formula	system	method	remark	result
H/Si(001)-(2×1) (fully covered apart from the reacting sites)	band of the bend of GeH bonded to Ge and two Si (the lower in wavenumber of 2 such; one mode per cell) at the reacting site after the step H2O(g) → OH* + H* (at the two atoms of one dimer (bare Ge and bare Ge)), cell area 2.4 nm²	DFT (PBEsol)	not checked against measurements; the product may have lower forms	infrared intensity per cell for polarization perpendicular to the surface 0.3 km/mol
(101) surface of α-cristobalite SiO2 with 4.9 Q³ silanols/nm²	band of the bend of OH bonded to Hf and Si (one mode per cell) at the reacting site after the step O-HfCl3* + H2S → O-HfCl2(SH)* + HCl (earlier: HfCl4 binds at O-H and loses Cl as HCl), cell area 1.6 nm²	DFT (PBEsol)	not checked against measurements; the product may have lower forms	infrared intensity per cell for polarization perpendicular to the surface 100 km/mol
GaN(0001) with NH3 on one quarter of the topmost Ga atoms and NH2 on all the others	band of the wag of NH2 bonded to Ga (mixed with the torsion of NH3 bonded to Ga; torsion of NH2 bonded to Ga; the 3rd highest in wavenumber of 3 such; 2 modes per cell), cell area 1.0 nm²	r²SCAN+rVV10	not checked against measurements; the slab has an unscreened polarization field	infrared intensity per cell for polarization perpendicular to the surface 1.0 km/mol
hydroxylated α-Al2O3(0001), with 15.3 bridging OH per nm²	band of the bend of OH bonded to two Al (mixed with the rock of CH3 bonded to Si; the 3rd highest in wavenumber of 3 such; 2 modes per cell) at the reacting site after the step O-H* + SiMe3Cl → O-SiMe3* + HCl, 1.4 nm² cell	DFT (PBEsol)	not checked against measurements; the product may have lower forms; rough, from few k-points	IR intensity per cell summed over both in-plane directions 120 km/mol
hydroxylated m-HfO2(-111) (2.3 terminal OH and 2.3 μ-OH per nm²)	band of the bend of OH bonded to two Hf (mixed with the skeletal bend at OH bonded to two Hf; symmetric Hf-O stretch of OH bonded to two Hf; the 5th highest in wavenumber of 5 such; 2 modes per cell) at the reacting site before the step O-H* + O-HfCl3* → (O)2HfCl2* + HCl (earlier: HfCl4 binds at O-H and loses Cl as HCl), cell area 1.3 nm²	rev-vdW-DF2	not checked against measurements; less sure, as it couples to atoms that were held	infrared intensity per cell for polarization perpendicular to the surface 20 km/mol
β-Si3N4(0001) surface terminated with 6.0 NH2 and 6.0 NH per nm²	band of the bend of NH bonded to two Si (2 modes per cell) at the reacting site before the step N-H* + Si(nPr)Cl3 → N-Si(nPr)Cl2* + HCl, cell area 1.5 nm²	DFT (PBEsol)	not checked against measurements; rough, from few k-points	IR intensity per cell summed over both in-plane directions 390 km/mol
hydroxylated β-Ga2O3(010), with 5.8 terminal OH and 5.8 bridging OH per nm²	band of the bend of OH bonded to two Ga (mixed with the bend of OH bonded to Ga; the 4th highest in wavenumber of 6 such; 2 modes per cell), 1.4 nm² cell	r²SCAN+rVV10	not checked against measurements; noisy force constants	infrared intensity per cell for polarization perpendicular to the surface 73 km/mol
Co(0001), with a full layer of H in fcc hollows	band of the in-plane vibration of H bonded to three Co (the 3rd highest in wavenumber of 4 such; one mode per cell), 0.8 nm² cell	rev-vdW-DF2	not checked against measurements	infrared intensity per cell for polarization perpendicular to the surface 0.0 km/mol
NH2/H-terminated AlN(10-10) (one NH2 on each surface Al, one H on each surface N)	band of the antisymmetric N-H stretch of weakly hydrogen-bonded NH2 bonded to Al (3 modes per cell) at the reacting site after the step N-H* + HfCl4 → N-HfCl3* + HCl, cell area 0.9 nm²	DFT (PBEsol)	not checked against measurements; the product may have lower forms; rough, from few k-points	IR intensity per cell summed over both in-plane directions 290 km/mol
Ge(100)-(2×1)-H phase with all dimers doubly occupied as H–Ge–Ge–H	band of the bend of GeH bonded to three Ge (16 modes per cell), cell area 1.3 nm²	rev-vdW-DF2	not checked against measurements	infrared intensity per cell for polarization perpendicular to the surface 1.5 km/mol
4H-SiC(0001), with one OH on each top Si atom	band of the antisymmetric Si-O stretch of O bonded to two Si (one mode per cell) at the reacting site after the step O-H* + SiMe3(NMe2) → O-SiMe3* + HNMe2, 1.0 nm² cell	r²SCAN+rVV10	not checked against measurements; an idealized termination; the product may have lower forms	infrared intensity per cell for polarization perpendicular to the surface 310 km/mol
hydroxylated hexagonal La2O3(0001) at a coverage of 10.0 OH per nm²	band of the O-H stretch of hydrogen-bonded OH bonded to three La (one mode per cell), cell area 1.2 nm²	rev-vdW-DF2	not checked against measurements; one of several forms of this termination	infrared intensity per cell for polarization perpendicular to the surface 14 km/mol
H-saturated Si0.5Ge0.5(100)-(2×1) with one H per dimerized surface atom	band of the bend of GeH bonded to three Si (mixed with the bend of GeH bonded to Ge and two Si; 2 modes per cell) at the reacting site before the step Si-H* + MoO2Cl2 → Si-MoO2Cl* + HCl, cell area 1.2 nm²	DFT (PBEsol)	not checked against measurements; one random arrangement of the alloy; rough, from few k-points	IR intensity per cell summed over both in-plane directions 550 km/mol